Simulation summary

Calculations on MnPtGeSi [P2_1] with r²SCAN (remark: doubtful: it includes the strain energy of another functional's geometry) yield an enthalpy of formation of -0.23 eV/atom.

Calculations on In2NSb [Pmn21] with r²SCAN yield an enthalpy of formation of 0.07 eV/atom.